DFT results

monoclinic Mo7W5 (space group C2/m) / DFT (r2SCAN) / real dielectric function ε_1(633 nm) 3.7 / imaginary relative permittivity (2nk) at 633 nm 30
monoclinic BiCa2Pd6Sb (space group C2/m) / DFT (r2SCAN) / real dielectric function ε_1(633 nm) -7.1 / imaginary relative permittivity (2nk) at 633 nm 17
monoclinic RhScY (space group P2_1/m) / DFT (r2SCAN) / real dielectric function ε_1(633 nm) -1.8 / imaginary relative permittivity (2nk) at 633 nm 14
tetragonal As2CrNiSr (space group I-4m2) / DFT (r2SCAN) / real dielectric function ε_1(633 nm) 6.8 / imaginary relative permittivity (2nk) at 633 nm 11